DFT results

HSE06 + transition-state theory with a kT/h prefactor gives a Si dangling bond (backed by three N) near the interface of Si3N4 on the polar faces of GaN (1.0 Å into the amorphous Si3N4 from interface 2, the N face, (000-1), of GaN against Si3N4, total charge +1, reaction: Si-H + H on an anion → bare Si + H2) (remark: one path at one site in one model; the bonds that change differ from those named; not checked against measurements) a log10 of the zero-point-corrected forward rate per second (at 125 °C) of -9.5, a log10 of the zero-point-corrected forward rate per second (at 400 °C) of -0.1, a log10 of the zero-point-corrected reverse rate per second (at 125 °C) of 7.8 and a log10 of the zero-point-corrected reverse rate per second (at 400 °C) of 10.1.
r2SCAN+rVV10 predicts that a Pbcn ZrO2 (001) slab in vacuum (6 cation layers) (indexed on a 5.0 × 5.6 × 5.2 Å cell, with 2 H2O taken up on each face per 28 Å² cell) (remark: this method missed its lab check; the Pbcn crystal isn't quite a minimum; it may have no barrier to the lower form; rough, as the bare film leaves this phase; only metastable) has an energy change from the bare film (per H2O taken up, negative if favorable) of -1.704 eV.
r2SCAN-D4//ωB97X-D3(BJ) predicts that CHF2CF2CF2⁺ formation from gas-phase CHF2CF2CHF2 (e⁻ + CHF2CF2CHF2 → CHF2CF2CF2⁺ + H + 2e⁻) (parent molecule: 1,1,2,2,3,3-hexafluoropropane) has a thermochemical threshold energy at 0 K of 13.03 eV.
CCSD(T)//ωB97X-D3(BJ) predicts that the ionizing electron–Ca(OH)2 collision in the gas phase that yields the Ca(OH) cation, a neutral OH fragment and 2 free electrons (remark: not checked against measurements) has a thermochemical threshold energy at 0 K of 10.26 eV.
transition-state theory on rev-vdW-DF2//r2SCAN+rVV10 gives the etch step (*O)3Si(CH3) + H2O(g) → (*O)2Si(CH3)(OH) + *OH (H2O breaking the Si-O back bond) on single-silanol-terminated (101) surface of α-cristobalite SiO2 with a hydroxyl density of 4.9 nm⁻² (1.63 nm² cell) (remark: r2SCAN+rVV10 missed its lab check on barriers) a log10 of the rate of crossing the barrier in s⁻¹ (from the gas at 1 Torr, per free site, 25 °C) of -20.0, a log10 of the rate of crossing the barrier in s⁻¹ (from the gas at 1 Torr, per free site, 250 °C) of -10.6, a log10 of the rate of crossing the barrier in s⁻¹ (from the gas at 1 Torr, per free site, 600 °C) of -5.5, a log10 of the rate constant of crossing the barrier in s⁻¹ (from the adsorbed state, 25 °C) of -18.6, a log10 of the rate constant of crossing the barrier in s⁻¹ (from the adsorbed state, 250 °C) of -5.6 and a log10 of the rate constant of crossing the barrier in s⁻¹ (from the adsorbed state, 600 °C) of 1.2.
GGA-PBEsol predicts that Se_As in cubic BAs (F-43m) (charge +1) has an on-site force constant of Se (in any direction) of 16.0 eV/Å².
transition-state theory on r2SCAN+rVV10 gives the reaction PH3(g) → PH2* + H* (dissociative adsorption) at the two atoms of one dimer (bare Si and bare Si) on clean Si(001)-(2×1) with one Ga atom in the nearest equivalent top-layer site not bonded to the reaction site (2.36 nm² cell) (remark: this method missed its lab check on barriers; the adsorbed state is at another site) a log10 of the rate constant of crossing the barrier in s⁻¹ (from the adsorbed state, 400 °C) of 7.0, a log10 of the rate constant of crossing the barrier in s⁻¹ (from the adsorbed state, 600 °C) of 8.2, a log10 of the rate constant of crossing the barrier in s⁻¹ (from the adsorbed state, 800 °C) of 9.0 and a log10 of the rate constant of crossing the barrier in s⁻¹ (from the adsorbed state, 1000 °C) of 9.6.
rev-vdW-DF2//r2SCAN+rVV10 gives the reaction [C2H2N3]* + MoO2Cl2 → Cl* + [C2H2N3]MoO2Cl* at a full inhibitor layer of 1,2,4-triazole (bound by triazole → C2H2N3* + ½ H2; 5.6 per nm²) on bare TiN(100) slab (1.78 nm² cell) (remark: not checked against measurements; from a constrained structure, not a true saddle; its electronic state is in doubt) an activation barrier (from the adsorbed state) of 4.68 eV.
HSE06-D3(BJ)//r2SCAN+rVV10 with a ωB97M-V cluster correction gives the reaction CH3* + H* → CH4(g) (recombinative desorption) at two bonded surface atoms (Ge-CH3 and Ge-H) on otherwise hydrogen-terminated Ge(110) surface (1.36 nm² cell) (remark: not checked against measurements; the surface rearranged as it relaxed) a reaction energy (to the separated products) of 1.09 eV, a reaction energy (to the adsorbed products, before desorption) of 0.88 eV and a desorption energy of the gaseous product of 0.20 eV.
ωB97M-V//ωB97X-D3(BJ) gives the gas-phase dissociative ionization e⁻ + W(vinyl)F5 → W(vinyl)F4 + F⁺ + 2 e⁻ (remark: not checked against measurements) a thermochemical threshold energy at 0 K of 21.49 eV.
r2SCAN+rVV10 predicts that TaCl5 adsorbed on the amorphous InGaZnO4 surface carrying 6.9 OH per square nanometre (coverage 0.86 per nm², intact) (remark: one small patch, and a learned potential made the glass; the surface is metastable, as it has a lower form; at best metastable, as a reacted form is lower in r2SCAN+rVV10; a bond of the surface opens) has a shortest bond from adsorbate Cl to surface In of 2.59 Å, a shortest bond from adsorbate Cl to surface Zn of 2.31 Å, a shortest bond from adsorbate Ta to surface O of 1.82 Å, a shortest hydrogen bond (O-H···Cl, from the surface's H to the acceptor) of 2.35 Å and a largest change in Ta-Cl bond length on adsorption of 0.310 Å.
RPBE ΔSCF on r2SCAN+rVV10 geometries predicts that a Cl atom (bonded to Hf; one of 2 alike) of intact adsorbed HfCl4 on Ir(111) with a quarter monolayer of O adsorbed at fcc hollows in a (2×2) pattern (coverage 0.98 per nm²) (remark: its lab check passed, but had no case like this) has a core-level Cl 2p3/2 binding energy (from the Fermi level, calibrated to one measured line) of 198.05 eV.
rev-vdW-DF2 predicts that the reaction AlH(acac)* → Al(acac)* + H* on Rh(111) (acac: acetylacetonate) (remark: this method missed its lab check) has an activation barrier from the adsorbed reactant of 0.07 eV.
transition-state theory on PBEsol with r2SCAN+rVV10's prefactor predicts that Cu/Cu(111), single adatom at an A-type step with alternating Cu and Ge edge atoms (remark: the same calculation in r2SCAN+rVV10 missed its lab check on barriers; the added element's arrangement is assumed) has a rate per path of hopping along the step's foot (25 °C) of 4.2e+06 s⁻¹, a rate per path of hopping along the step's foot (100 °C) of 6.7e+07 s⁻¹, a rate per path of hopping along the step's foot (250 °C) of 1.6e+09 s⁻¹ and a rate per path of hopping along the step's foot (400 °C) of 8.9e+09 s⁻¹.
ωB97X-D3(BJ) gives gaseous Rh(PMe3)⁺ (triplet, cation of: (trimethylphosphine)rhodium) a Hirshfeld charge on the Rh atom of 0.49 e, a Hirshfeld charge on the trimethylphosphine ligand of 0.51 e, a Hirshfeld spin population on the Rh atom of 1.89 and a Hirshfeld spin population on the trimethylphosphine ligand of 0.10.
PBEsol + Kubo-Greenwood gives randomly placed interstitial O atoms in IrAl (Pm-3m) (6.1 per 100 lattice sites, atoms at rest, averaged over directions) (remark: not checked against measurements; spin-orbit coupling, which is left out, would probably raise it; a cell changed shape, which a film might not allow; not fully relaxed) a residual resistivity of 154 μΩ cm and a residual resistivity per defect concentration of 25 μΩ cm per % of sites.
detailed balance with unit sticking on optB88-vdW//rev-vdW-DF2 gives Ni(tmeda)Cl2 adsorbed on Ni/Si-terminated NiSi(010) (axes b < a < c) (tmeda: tetramethylethylenediamine) (remark: the same calculation in rev-vdW-DF2 missed its lab check on binding energies; some starts fell apart, so it may be short-lived) a log10 of the desorption rate constant in s⁻¹ (200 °C) of -14.0, a log10 of the desorption rate constant in s⁻¹ (300 °C) of -8.5 and a log10 of the desorption rate constant in s⁻¹ (400 °C) of -4.7.
HSE06 on r2SCAN+rVV10 geometries gives rutile TiO2 with 4 interstitial H and 1 Ti vacancy in 16 formula units (lowest arrangement found, stress-free, space group C2/m) (remark: not checked against measurements) a computed band gap of 3.55 eV.
HSE06-D3(BJ) on r2SCAN+rVV10 geometries predicts that one Ne atom on free-standing graphene with a six-atom hole (one ring) (at the transition state for passing through) has a size of the largest atomic moment that opposes the main one (in its PAW sphere) of 0.59 μB and a size of the largest atomic moment (in its PAW sphere) of 0.59 μB.
r2SCAN+rVV10//rev-vdW-DF2 gives H2O(ads) → OH(ads) + H(ads) on the W(110) surface (remark: not checked against measurements) a reaction energy (each species adsorbed separately) of -1.53 eV.
RPBE//rev-vdW-DF2 predicts that CO on CO-precovered Ru(0001) (precoverage 9.8 nm⁻²) (1.02 nm² cell) (remark: the same calculation in rev-vdW-DF2 missed its lab check on clean surfaces) has an adsorption energy (negative if bound) of -0.94 eV and a change in adsorption energy from the clean surface (positive if weaker) of 0.70 eV.
LAK predicts that Pt2CuIn (P4/mmm) (remark: not checked against measurements) has a product ρλ of resistivity and mean free path (constant mean free path, along a) of 17.7 ×10⁻¹⁶ Ω m², a product ρλ of resistivity and mean free path (constant mean free path, along c) of 11.2 ×10⁻¹⁶ Ω m² and a product ρλ of resistivity and mean free path (constant mean free path, averaged over directions) of 14.8 ×10⁻¹⁶ Ω m².
ωB97M-V//ωB97X-D3(BJ) gives the gas-phase dissociative electron attachment e⁻ + WO2Me2 → WO2Me⁻ + CH3 (remark: not checked against measurements) a thermochemical threshold energy at 0 K of 1.56 eV.
B2GP-PLYP-D3(BJ)//ωB97X-D3(BJ) gives gaseous CH2NH2 (name: aminomethyl radical) an adiabatic ionization energy of 6.25 eV.